alpha-quartz silica [P3<sub>2</sub>21], germanium substituting for silicon, charge -1, spin 1/2, about C1 symmetry, nucleus: O with 2 Si at 1.60 to 1.63 Å, 3.29 Å from the atom with the most spin | PBEsol on HSE06 geometries (remark: a lower, rearranged state exists) | isotropic ¹⁷O hyperfine coupling a: -16.3 MHz | axial ¹⁷O hyperfine coupling b (A∥ = a + 2b): -0.98 MHz | quadrupole coupling eQVzz/h of ¹⁷O: -5.39 MHz | net spin on the atom (in its Voronoi cell): 0.024 electrons
β-silicon nitride, oxygen–phosphorus defect pair (O<sub>N</sub>–P<sub>Si</sub>), charge -1, spin 1/2, on the N site with 3 Si at a mean 1.73 Å, about C1 symmetry, nucleus: N with 3 Si at 1.72 to 1.74 Å, 3.03 Å from the atom with the most spin | r²SCAN on HSE06 geometries (remark: this charge is never the stable one; in a test radical the isotropic part was over 25% off the all-electron value) | isotropic ¹⁴N hyperfine coupling a: 5.94 MHz | axial ¹⁴N hyperfine coupling b (A∥ = a + 2b): 1.94 MHz
atomic N adsorbed on the clean NiAl(110) surface, adsorbate surface density 1.08 × 10¹⁸ m⁻² | RPBE (remark: a bond of the surface opens) | shortest bond from adsorbate N to surface Ni: 1.90 Å
corundum (alumina), carbon–nitrogen defect pair (C<sub>O</sub>–N<sub>O</sub>), charge 0, spin 1/2, about C1 symmetry, nucleus: O with 3 Al at 1.79 to 1.86 Å, 2.56 Å from the atom with the most spin | r²SCAN on HSE06 geometries (remark: in a test radical the isotropic part was over 25% off the all-electron value) | isotropic ¹⁷O hyperfine coupling a: -17.6 MHz | axial ¹⁷O hyperfine coupling b (A∥ = a + 2b): -7.10 MHz